| crystal | symmetry | system | functional | result | observed |
|---|---|---|---|---|---|
| Tl2BaTe2O8 | R-3m | - | r2SCAN | magnetization M 0.00 μ_B/atom | - |
| RuInAs2 | Pmn21 | - | PET-MAD, harmonic, on a structure that the potential relaxed and DFT didn't | wavenumber of the lowest-lying q = 0 optical phonon computed with an ML potential (negative for an unstable mode) 4 cm⁻¹; highest Γ-point phonon frequency without LO-TO splitting (machine-learning potential) 311 cm⁻¹; phonon ω_min over cell-doubling q (ML potential, < 0 if imaginary) 2 cm⁻¹; most negative phonon frequency (MLIP, 0 if no imaginary modes) 0 cm⁻¹; phonon ω_max (MLIP) 311 cm⁻¹; ⟨ωph⟩ (ML potential) 165 cm⁻¹ | - |
| Cu₃Te₂ | #11 | non-spin-polarized | r2SCAN+rVV10 | formation enthalpy -0.07 eV per atom | - |
| barium tantalum oxynitride (BaTaO₂N) | #26 | - | r2SCAN+rVV10 | formation enthalpy -2.73 eV per atom | - |
| YNb₃O₆ | #155 | - | r2SCAN | formation enthalpy -2.99 eV per atom | - |
| LaW₂As₅ | #6 | - | r2SCAN+rVV10 | volumetric mass density 8.74 g/cm3; formation energy ΔEcp relative to the most competing phases 139 meV per atom; cohesive energy 4.94 eV per atom; total density of states (TDOS) at EF 0.32 per eV per atom | - |
| Cs₂Cu₂TiTe₄ | #21 | - | HSE06 | calculated smallest valence-to-conduction band separation at the same k-point 2.03 eV; calculated electronic band gap Eg with SOC included 1.60 eV | - |
| YFe₂SiC | #63 | double counting: fixed, bands: pbesol, kelvin: 600 | PBEsol+DMFT at 600 K with a fixed double counting, paramagnetic | band gap of the paramagnetic state from DMFT 0.0 eV; correlation-induced mass enhancement calculated with DMFT 1.92; DMFT electronic specific heat coefficient per formula unit 36.2 mJ/(mol K²); largest screened local moment along one axis from paramagnetic DMFT 0.67 μ_B; maximum DMFT instantaneous local moment √⟨m_z²⟩ 1.84 μ_B | YFe2SiC (Cmcm): band gap = 0 eV (a metal, no gap) |
| NdTiTe3 | Pnma | - | r2SCAN+rVV10 | mean atomic volume 27.5 Å3/atom | - |
| GaHfN₂ | #156 | - | r2SCAN | volumetric mass density 9.95 g/cm3; formation energy ΔEcp relative to the most competing phases 65 meV per atom; cohesive energy 5.94 eV per atom; total density of states (TDOS) at EF 0.16 per eV per atom | - |
| Ti₇B₁₀C₂ | #71 | - | r2SCAN | volumetric mass density 4.72 g/cm3; formation energy ΔEcp relative to the most competing phases 105 meV per atom; cohesive energy 6.77 eV per atom; total density of states (TDOS) at EF 0.17 per eV per atom | - |
| CoNi₆Zn | #225 | - | PBEsol | volumetric mass density 9.32 g/cm3; total density of states (TDOS) at EF 1.11 per eV per atom | - |